| Crystal | Space group | System | Theory | Remark | Result | experiment |
|---|---|---|---|---|---|---|
| InAlWSe6 | P-31c | - | r2SCAN | - | mass per unit volume 6.285 g/cm^3; average nearest-neighbor distance ⟨dNN⟩ 2.538 Å; unit-cell parameter a 6.518 Å; c lattice constant 11.48 Å; mean distance between the selenium site and the 2 closest atoms 2.511 Å | - |
| Ba4Zn6TlInSn8 | I-42m | - | PBEsol | - | ΔHf -0.4 eV atom⁻¹ | - |
| Co2AgSb4 | R-3m | - | PBEsol | - | cell volume per atom 20 Å^3/atom | - |
| ordered MoTe1.75Se0.25 | Cm, No. 8 | - | rev-vdW-DF2 | doubtful | electron effective mass m* 0.53 m_e | - |
| W2CrSe4Te2 | P3m1, No. 156 | under biaxial strain of +1.5% in the (0001) plane, other dimensions fixed | r2SCAN+rVV10 | - | E_strain 6.208 meV atom⁻¹; half-trace of the in-plane stress tensor (compression negative) 2.927 GPa | - |
| ordered Cd0.5Hg0.5S | Pna2_1, No. 33 | -0.75% equibiaxial strain in (001) | PET-OMat-S (machine-learned potential) | - | cell volume per atom 26 Å^3/atom | - |
| BeZnTe2 | Pm, No. 6 | Pm ordering, 58% unlike pairs | r2SCAN | - | cell volume per atom 26 Å^3/atom | - |
| Ag2GeTe3 | Cmc21 | - | PBEsol | - | unit-cell parameter a 13.18 Å; b 7.616 Å; c lattice constant 7.243 Å; mass per unit volume 6.133 g/cm^3; average nearest-neighbor distance ⟨dNN⟩ 2.642 Å | - |
| AgCu2AsS4 | Pmn21 | - | HSE06 | - | theoretical bandgap energy 1.4 eV | - |
| Sc3GeN | Pm-3m, No. 221 | at p = 12 GPa | MS-B86bl | - | density of states within about 0.2 eV of the Fermi energy 0.522 states/eV per atom | - |
| Ca2TiO4 | P4_122, No. 91 | +1.5% [001] uniaxial strain, lateral dimensions fixed | mBEEF | - | theoretical direct band gap 3.781 eV | - |
| RbKBrI | P4/mmm, No. 123 | - | PET-OMat-S+D3(BJ) (machine-learned potential) | - | ΔHf -1.9 eV atom⁻¹ | - |
| Ta2Al3 | I4/mmm, No. 139 | - | OFR2 | - | ΔHf -0.1 eV atom⁻¹ | Ta2Al3 (phase not stated): formation enthalpy = -94.6 kJ/mol, or -0.196 eV/atom (298 K, Knudsen effusion mass spectrometry) |
| Fe3Ir4Si | I4/mmm | - | PBEsol | - | ΔHf -0.2 eV atom⁻¹ | - |
| NaClF | I4/mmm, No. 139 | - | SCAN0 | - | theoretical bandgap energy 4.6 eV | - |
| Hf6CoTe2 | P-62m, No. 189 | cell parameters taken from Hf6CoSe2 | r2SCAN | - | density of states within about 0.2 eV of the Fermi energy 0.472 states/eV per atom | - |
| PbBeSSe | Cm, No. 8 | - | HSE06 | - | theoretical bandgap energy 1.2 eV | - |
| Hf2Co3NiSi4 | P-4m2 | - | LDA | - | elastic constant C33 357.8 GPa; elastic constant C44 118.6 GPa; maximum atom-resolved spin moment 0.000 Bohr magnetons; Voigt-Reuss-Hill Poisson ratio ν_VRH 0.283; longitudinal sound velocity vl (polycrystalline) 6.214 km/s; shear sound speed (polycrystalline) 3.416 km/s | - |
| 2H-YCuO2 | P63/mmc | +2.4% biaxial strain in the (10-10) plane | PBEsol | - | electron effective mass m* 0.71 m_e | - |
| Sr2NiPt3Si4 | P-4m2, No. 115 | - | AM05 | - | density of states within about 0.2 eV of the Fermi energy 0.479 states/eV per atom | - |
| Pd8AgAu | P2/m | - | PET-OMat-S (machine-learned potential) | - | ΔHf 0.0 eV atom⁻¹ | - |
| CSe2 | P4_2/mnm, No. 136 | - | HSE12 | - | theoretical direct band gap 3.529 eV | - |
| L12 PdCu3 | Pm-3m, No. 221 | +1.5% uniaxial deformation along [110] | r2SCAN+rVV10 | - | theoretical bandgap energy 0.0 eV | unstrained PdCu3 (Fm-3m): band gap = 0 eV (a metal, no gap) |
| Zn5SnSe4Te2 | Pmm2, No. 25 | - | PBEsol | - | cell volume per atom 21 Å^3/atom | - |
| MoMnAs | P4/nmm, No. 129 | -3% uniaxial deformation along [100] | PET-OMat-S (machine-learned potential) | - | E_strain 1.603 meV atom⁻¹; uniaxial stress (tension positive) -1.060 GPa | - |
| ZrPtAu7 | Imm2, No. 44 | - | r2SCAN | - | B0 151 GPa | - |
| Zr3Ir2PdZnIn2 | Amm2, No. 38 | - | MACE-MPA-0 (machine-learned potential) | - | cell volume per atom 19 Å^3/atom | - |
| In3GaPAs3 | Cm, No. 8 | +1% equibiaxial strain in (001) | SevenNet-0 (machine-learned potential) | - | cell volume per atom 28 Å^3/atom | - |
| CsRb3Gd4S8 | R-3m, No. 166 | - | MACE-MPA-0 (machine-learned potential) | - | cell volume per atom 29 Å^3/atom | - |
| rocksalt ZnO | - | -1.5% uniaxial deformation along [111] | r2SCAN | doubtful | directionally averaged hole effective mass (harmonic mean) 0.779 m_e | unstrained ZnO (wurtzite, P63mc): hole mass = 0.59 m_e |
| FePdS2 | P-6m2 | at 16 GPa | LDA | - | cell volume per atom 13 Å^3/atom | - |
| Ti2BiSb3 | Fmm2, No. 42 | -0.5% equibiaxial strain in (001) | HSEsol | - | theoretical bandgap energy 0.0 eV | - |